DFT results

Formula	Symmetry	Case	Theory	Remark	Result
nickel(II) orthosilicate (Ni2SiO4)	Pnma	(100)-oriented surface	r²SCAN+U	-	adsorption energy of H2O on a metal or metalloid ion -1.15 eV; adsorption energy of NH3 on a metal or metalloid ion -1.34 eV; adsorption energy of H2O on a metal or metalloid ion less that of NH3 0.18 eV
cubic strontium tin oxide	Pm-3m	-	r²SCANh	-	formation energy -2.4 eV per atom
Ni4O3	P2/m	(110) surface, slab: large	r²SCAN	-	adsorption energy of SH by r2SCAN -1.51 eV
HgTe2	P3221	-	r²SCAN+rVV10	-	mean surface energy of the equilibrium shape 0.32 J/m²; share of the equilibrium shape on its main form of face 43 %; flatness of the equilibrium shape 1; elongation of the equilibrium shape 1.44; sphericity of the equilibrium shape 0.90; formation energy of a 5 nm particle 0.011 eV per atom
Ni6B5(130) surface	Cmcm	slab: large	r²SCAN	-	adsorption energy of H2O by r2SCAN -0.69 eV; adsorption energy of NH3 by r2SCAN -1.20 eV; adsorption energy of H2O less that of NH3 by r2SCAN 0.51 eV
orthorhombic sodium tantalum oxide(010) surface	Pnma	-	r²SCAN	-	surface energy 1.2 J/m²
Cs3Bi2(PO4)3	C2/c	-	r²SCAN	-	magnetic moment 0.0 μB per atom
Sr7MgBi4I4	Pc	neutral V_I	r²SCAN+rVV10	-	change of the net moment by a vacancy 1 μB
AgRh2F7	Imma	(100) surface	r²SCAN	perhaps lowered by a distortion	surface energy 0.7 J/m²
Pb2BiTe3I	R3m	-	r²SCAN+rVV10	-	shear modulus 14 GPa; Young's modulus 35.5 GPa
La3ThO6I	C2/m	-	r²SCAN	-	shear modulus 28 GPa; Young's modulus 73 GPa
Zr8Si9Te8	P-4m2	-	r²SCAN+rVV10	-	formation energy -0.8 eV per atom
Li3DyAs2	P-3m1	-	r²SCAN	4f moments left out	magnetic moment 0.0 μB per atom
LiHg2Cd8MoS12	P1	-	r²SCAN+rVV10	-	shear modulus 13 GPa; Young's modulus 37 GPa
MgZn2In4Al3SnSbN12	P1	-	r²SCAN+rVV10	-	density 5.83 g/cm³; energy above competing phases 30 meV/atom
Sb3O3(BO3)	P-1	-	r²SCAN	-	mean surface energy of the equilibrium shape 0.13 J/m²; share of the equilibrium shape on its main form of face 39 %; flatness of the equilibrium shape 1.8